binary-encounter-Bethe (BEB) theory on G0W0 levels//ωB97X-D3(BJ) gives gaseous allyl (name: allyl radical) (remark: not checked against measurements) a σ_ion (total, electron impact, 10 eV) of 0.203 Å², a σ_ion (total, electron impact, 12 eV) of 0.500 Å², a σ_ion (total, electron impact, 15 eV) of 1.27 Å², a σ_ion (total, electron impact, 20 eV) of 3.00 Å², a σ_ion (total, electron impact, 30 eV) of 5.62 Å² and a σ_ion (total, electron impact, 50 eV) of 7.70 Å². a collision-limit estimate on ωB97M(2)//PBE0-D3(BJ) predicts that the gas-phase reaction [Ca(OMe)2]2 → 2 Ca(OMe)2 (remark: not checked against measurements) has an upper-limit estimate of log10(k_∞ / s⁻¹) at T = 200 °C of -7.5, an upper-limit estimate of log10(k_∞ / s⁻¹) at T = 300 °C of -2.9 and an upper-limit estimate of log10(k_∞ / s⁻¹) at T = 400 °C of 0.4.